Simulation summary

formula  system  method  remark  result
bare (110) face of tungsten  reaction Ru(tmm)(CO)3 → C7H5O3Ru* + H* (by C-H scission; Ru(tmm)(CO)3 = tricarbonyl(trimethylenemethane)ruthenium) at a full inhibitor layer of aniline (bound by aniline → C6H6N* + ½ H2; 2.7 per nm²), cell footprint 1.48 nm²  r²SCAN+rVV10  an unconfirmed saddle  transition-state Bader charge of the reacting C atom -0.64 e; transition-state Bader charge of the reacting H atom -0.11 e
bare Cu(100)  MoCl5 adsorbed, 1.01 nm² cell  optB88-vdW//r²SCAN+rVV10  not checked against measurements  molecular adsorption energy (negative if bound) -3.24 eV
bare Ru(0001)  reaction [C6H15O3Si]* + HfCp2Me2 → Me* + [C6H15O3Si]Hf(C5H5)2Me* (HfCp2Me2 = bis(cyclopentadienyl)dimethylhafnium) at a full inhibitor layer of trimethoxy(propyl)silane (bound by Si(nPr)(OMe)3 → SiC6H15O3* + ½ H2; 1.9 per nm²), less one molecule per cell,, 1.57 nm² cell  r²SCAN+rVV10  not checked against measurements; from a constrained structure, not a true saddle  transition-state energy relative to the separated reactants 0.14 eV; ETS − EIS, with the adsorbed state as initial state (IS) 1.75 eV
bare TiN(100) slab  reaction [C2H3O2]* + Ru(cymene)(chd) → [C2H3O2]Ru(cymene)* + chd (Ru(cymene)(chd) = (1,3-cyclohexadiene)(p-cymene)ruthenium) at a full inhibitor layer of acetic acid (bound by AcOH → C2H3O2* + ½ H2; 5.6 per nm²), less one molecule per cell,, cell footprint 1.78 nm²  rev-vdW-DF2//r²SCAN+rVV10  not checked against measurements; a higher saddle may lie on the way; from a constrained structure, not a true saddle  transition-state energy relative to the separated reactants 2.97 eV; ETS − EIS, with the adsorbed state as initial state (IS) 3.84 eV
amorphous HfO2 with 6.7 OH per nm²  reaction O-H* + ZnEt2 → O-ZnEt* + C2H6 (ZnEt2 = diethylzinc) at a full inhibitor layer of (dimethylamino)trimethylsilane (bound by SiMe3(NMe2) + H* → SiC3H9* + C2H7N; 2.5 per nm²), less one molecule per cell,, 1.19 nm² cell, gas at 10 Pa  transition-state theory on r²SCAN+rVV10  not checked against measurements; one patch of a glass that a learned potential made; with estimated vibrations  lg(r_net / s⁻¹) per site, competing pathways excluded, T = 150 °C 4.4; lg(r_net / s⁻¹) per site, competing pathways excluded, T = 250 °C 4.3; lg(r_net / s⁻¹) per site, competing pathways excluded, T = 350 °C 4.2
OH/H-terminated Si(100)-(2×1) (one of each per dimer, all OH on the same side of the dimer row)  bis(cyclopentadienyl)ruthenium adsorbed, cell footprint 1.18 nm²  r²SCAN+rVV10  not checked against measurements  molecular adsorption energy (negative if bound) -0.88 eV
native oxide of Co metal (wurtzite CoO(0001) model, 5.7 bridging OH groups per nm²)  reaction [C4H9O3P]* + MoCl5 → Cl* + [C4H9O3P]MoCl4* at a full inhibitor layer of butylphosphonic acid (bound by BuPO3H2 → PC4H10O3* + H*; 2.8 per nm²), less one molecule per cell,, lateral cell area 1.40 nm², under 10 Pa of gas  transition-state theory on rev-vdW-DF2//r²SCAN+rVV10  not checked against measurements; a lower path may exist; from a constrained structure, not a true saddle; its electronic state is in doubt; the reference layer relaxed to a lower form; the top may be a constrained point on the way into the layer; this method nearly closes the oxide's gap; with estimated vibrations  log10(k/s⁻¹) from the adsorbed state at 400 °C 5.0
methylated a-SiO₂ (SiOCH model) with 2.8 Si-CH₃ and 1.4 OH per nm²  reaction O-H* + Ir(MeCp)(chd) → O-Ir(chd)* + MeCpH (Ir(MeCp)(chd) = (1,3-cyclohexadiene)(methylcyclopentadienyl)iridium), cell footprint 1.45 nm²  r²SCAN+rVV10  this method missed its lab check on barriers; one patch of a glass that a learned potential made; the slab may have a lower form  ETS − EIS, with the adsorbed state as initial state (IS) 1.57 eV; transition-state energy relative to the separated reactants 0.76 eV